Formula & Space group & Theory & Lightness (L*) & a* value & b* & CIELAB chroma C* \\
\hline
In1 Ir2 Y2 & Immm, No. 71 & r²SCAN & 72 & 6 & -3 & 7 \\
Bi1 S4 Sr3 & I4/mmm, No. 139 & r²SCAN+rVV10 & 61 & 39 & 37 & 54 \\
O1 Sc3 Zn1 & P6$_{3}$/m, No. 176 & r²SCAN & 74 & -5 & 3 & 6 \\
Ca2 Ir2 Sn1 & C2/c, No. 15 & r²SCAN & 73 & -3 & -1 & 3 \\